[OFR2] tetragonal Al2 Cr1 Mn1 Rh4 (space group P4/mmm): magnetic moment per atom = 0.88 μB per atom
[r2SCAN-L] tetragonal Ge1 Ti1 V1 (space group I4/mmm): D(E) averaged from about 0.2 eV below to about 0.2 eV above EF = 0.561 states/eV per atom
[PBEsol] monoclinic Ag1 Ca2 Pd2 (space group C2/c): D(E) averaged from about 0.2 eV below to about 0.2 eV above EF = 0.327 states/eV per atom, modulus of rigidity (Hill average) = 24.91 GPa, isotropic Young's modulus in the Voigt–Reuss–Hill (VRH) scheme = 66.38 GPa, isotropic Poisson ratio (VRH) = 0.332, polycrystalline longitudinal sound velocity = 3.960 km/s, speed of sound (shear waves, polycrystal) = 1.984 km/s
[r2SCAN] HfCuGa (space group Pnma), on the lattice of HfCuSi: average nearest-neighbor distance = 2.481 angstrom, mean Ga-site bond distance (CN = 9) = 2.606 angstrom
[HSE06+D3(BJ)] monoclinic C2H6Cd (space group P21/c): volume = 10.5 Å3/atom
[PET-MAD-S 1.6+D3(BJ) (machine-learned potential)] cubic Cl6 Cs2 Hg1 Pb1 (space group Fm-3m), -1.2% strain applied along the [111] axis: E_strained − E_unstrained = 0.362 meV atom⁻¹, uniaxial tensile stress (negative in compression) = -0.293 GPa
[LDA] SrPtF6 (space group Fm-3m), +4.5% biaxial strain in the (001) plane: E_strained − E_unstrained = 35.52 meV atom⁻¹, average in-plane stress (tensile positive) = 5.563 GPa
[PBEsol] 8H-carborundum (space group P63mc), +3.6% [11-20]/[1-100] shear strain: strong optical absorption onset E_onset at 10 μm⁻¹ = 4.475 eV, optical reflectance for 589 nm light = 22.95 %, 589 nm refractive index = 2.839, 589 nm extinction coefficient = 0.000, 193 nm refractive index = 3.929, 193 nm extinction coefficient = 2.137; vs experiment: unstrained SiC (α, P63mc): refractive index 2.68